Calculated properties

With r2SCAN on r2SCAN+rVV10 geometries, we obtain for the adsorbed product of the step O-H* + SiMe3(NMe2) → O-SiMe3* + HNMe2 on α-quartz SiO2(0001) with 9.7 geminal silanols per nm² (coverage 0.70 per nm²) (remark: the product may have lower forms) a vacuum-level shift upon adsorption (vs. the adsorbate-free surface) of -0.35 eV.